Calculated properties

Formula; Space group; Functional; Result
BaCuInP2; C2/m; r²SCAN; ΔH_f -0.65 eV atom⁻¹
Cl₁₂Cs₂Cu₃Pa; R-3m; r2SCAN+U+rVV10; ΔH_f -1.52 eV atom⁻¹
Ca₂F₆Mn; P4₂/mnm; r2SCAN+U; Mn atomic magnetic moment μ(Mn) 4.29 μ_B
Ga₂Nb; I4₁/amd; r²SCAN; "zz component of the Nb electric-field-gradient tensor in its principal axis system 1.35 ×10²¹ V/m²; electric field gradient asymmetry η at the niobium nucleus 0.86; magnitude of C_Q(Nb) 10.4 MHz; frequency of the uppermost Nb NQR line 1.63 MHz"
CsZn2CrBr8; R-3; r2SCAN+U+rVV10; "m_h (∥ ab) 3.3 m_e; hole effective mass along c 45 m_e"
AuAlSe2; Ibam; r2SCAN+rVV10; "modulus of elasticity in shear 16.7 GPa; elastic modulus 41.9 GPa; lateral contraction ratio ν 0.25; density ρ 6.60 g/cm³; bulk modulus B 24.6 GPa; universal anisotropy index A^U 1.2"
ZnMn2GaO6; P1; r2SCAN+U; "shortest Mn–O distance 1.88 Å; shortest Ga–O distance 1.90 Å; shortest Zn–O distance 1.96 Å"
Cl₄FeNa₂; Pbam; r2SCAN+U; "dE_g/dP -17.7 meV/GPa; theoretical band-gap deformation potential dE_g/d ln V 0.55 eV; theoretical rate of change of the minimum vertical gap with the natural logarithm of volume 0.48 eV; logarithmic volume derivative of the magnetic moment 0.01; bulk modulus B 31.2 GPa"
GaScSi; Cmcm; r²SCAN; ⟨ε_2^inter⟩ (800–2500 nm) 38
AgCsHgSe₂; Cmme; r2SCAN+rVV10; "n(Cs 5p) per atom summed over filled states 6.0; occupied Cs 5p band center relative to the valence band maximum -8.51 eV; n(Ag 4d) per atom summed over filled states 9.8; occupied Ag 4d band center relative to the valence band maximum -3.57 eV; n(Hg 5d) per atom summed over filled states 10; occupied Hg 5d band center relative to the valence band maximum -6.57 eV"
NiPd3Zn4; I4/mmm; r²SCAN; "n(Ni 3d) per atom summed over filled states 9.1; E_F-referenced center of mass of the occupied Ni 3d partial DOS -1.62 eV; n(Pd 4d) per atom summed over filled states 9.6; E_F-referenced center of mass of the occupied Pd 4d partial DOS -3.48 eV; n(Zn 3d) per atom summed over filled states 10; E_F-referenced center of mass of the occupied Zn 3d partial DOS -7.51 eV"
SrCaLa2S4; P2/m; r2SCAN+rVV10; "wavelength of the dip in reflectivity 650 nm; R at the reflectance dip 8 %"
CoMn₈; I4/mmm; r²SCAN; "zz component of the Co electric-field-gradient tensor in its principal axis system -1.21 ×10²¹ V/m²; electric field gradient asymmetry η at the cobalt nucleus 0.00; magnitude of C_Q(Co) 12.3 MHz; frequency of the uppermost Co NQR line 2.63 MHz"
In₂Se₂Te₂Zn; P1; r2SCAN + spin-orbit coupling; "valence-band spin splitting 9 meV; linear spin-splitting coefficient for holes 0.34 eV Å; spin splitting of the conduction band 8 meV; spin-splitting coefficient α for conduction electrons 0.46 eV Å"
Cu₄Si; Imma; r²SCAN; "unscreened Drude plasma frequency ħω_p 6.77 eV; minimum unscreened ħω_p over polarizations 6.39 eV; lowest volume plasmon energy E_p 16.64 eV; negative of the ratio of the real to the imaginary part of the permittivity at 633 nm 0.46; α_s (opaque sample) 32 %; daylight transmittance of a 10 nm film 32 %"
CuSbSe₄Zn₂; I-42m; r2SCAN+rVV10; "n(Cu 3d) per atom summed over filled states 9.8; occupied Cu 3d band center relative to the valence band maximum -2.17 eV; n(Zn 3d) per atom summed over filled states 10; occupied Zn 3d band center relative to the valence band maximum -7.65 eV; n(Sb 5s) per atom summed over filled states 2.0; occupied Sb 5s band center relative to the valence band maximum -9.03 eV"